Simulation summary

rupture by HF in an aqueous medium of the silicon-silicon bond in the SiF₃-Si(SiH₃)(GeH₃)₂ cluster used to model SiGe, 3 added explicit waters, c(etchant) = 1 mol/L, along the associative path by ωB97M-V/C-PCM//B3LYP-D4 (remark: this method missed its lab check; the change with temperature is unreliable; B3LYP-D4 and ωB97M-V disagree, so the saddle may be misplaced; a lower path may exist) -> log10 of the Eyring rate per bond in s⁻¹ (80 °C, 1 mol/L of etchant) -2.5
organosilicate glass (SiCOH) with 25% of its bridges as Si-CH₂-Si (Si₃₂C₁₆O₄₈H₃₂ model), reaction Si-C + HBr → Si-Br + H-C of one molecule with one Si-C bond, on average for 3 bonds taken as representative by r2SCAN+rVV10 (remark: this method missed its lab check on reaction energies; the glass is a bond-switching model) -> reaction energy (from the free gas and the empty glass, negative if favourable) 0.27 eV
indium and yttrium co-doped AlN, hexagonal BN-like polymorph with planarity enforced, 16.7% and 16.7% of cation sites respectively, unstressed, disorder represented by a single Al₃₂In₈Y₈N₄₈ quasirandom cell by GGA-PBEsol (remark: not checked against measurements) -> lattice constant a 3.482 Å, lattice constant c 4.485 Å
Ga dangling bond back-bonded to three N atoms near the interface of SiO₂ on the polar faces of GaN, 0.7 Å into the GaN from interface 1, the Ga face, (0001), of GaN against SiO2, total charge 0, reaction: among the atoms of Ga-Cl + H2O, a step that breaks Ga-O, Ga-O and Ga-Cl and forms Ga-Cl, Ga-O and Ga-O by r2SCAN+rVV10 (remark: one path at one site in one model; not checked against measurements) -> reaction energy (final less initial state) -0.36 eV